- rock-salt tin monophosphide (Fm-3m): DFT (PBEsol) (remark: without LO-TO splitting) ω_max(Γ) 140 cm⁻¹
- ordered W₀.₅Mo₀.₅Se₁.₇₅Te₀.₂₅ (P3m1): GFN1-xTB (tight binding) (remark: doubtful: it relaxed to a cell whose proportions differ from the given one's by over 8%) lowest ω_opt(Γ) (< 0 if imaginary) 13.73 cm⁻¹
- Au-Ag-Sn compound Au₄Ag₅Sn₃ (P3m1), +2.4% (0001) biaxial strain, out-of-plane dimension fixed: DFT (PBEsol) mean nearest-neighbour (NN) spacing 2.864 Å, shortest Au–neighbor distance in the first coordination shell 2.805 Å, longest Au–neighbour distance in the first coordination sphere 3.486 Å
- wurtzite cadmium selenide (P6₃mc), under biaxial strain of +0.8% in the (11-20) plane: DFT (PBEsol) (remark: without LO-TO splitting) ω_max(Γ) 182 cm⁻¹
- NaLaTi2O6 (P4/mmm): DFT (LDA) atomic volume 11.3 Å3/atom
- K₅AgS₃ (potassium silver sulfide) (P-62m): hybrid DFT (HSE06) computed minimum direct band gap 2.177 eV
- ordered MgSn₀.₅Si₀.₅N₂ (I-4), under biaxial strain of +2% in the (001) plane: DFT (PBEsol) E(ε) − E(0) 3.932 meV atom⁻¹, average of the two in-plane principal stresses (tension taken as positive) 2.608 GPa
- wurtzite magnesium telluride, initialized in the wurtzite phase: DFT (PBEsol) lowest ω_opt(Γ) (< 0 if imaginary) 36.34 cm⁻¹, average ε∞ 5.640
- ordered Sn₀.₁₂₅Si₀.₈₇₅C (R3m): SevenNet-0 (machine-learned potential) E_form -0.07 eV per atom
- CeYCo4Si4 (C2/m), +1% biaxial strain in the (001) plane: PET-OMat-S (machine-learned potential) E(ε) − E(0) 2.452 meV atom⁻¹, average of the two in-plane principal stresses (tension taken as positive) 2.587 GPa
- NbOs2Al (Fm-3m): DFT (PBE) computed electronic band gap 0.00 eV
- SiC (silicon carbide) (P6₃mc): HSE06@PBE computed electronic band gap 2.91 eV; vs experiment: SiC (hexagonal, P63mc): band gap 2.86 eV (single crystal, 300 K, indirect, optical absorption)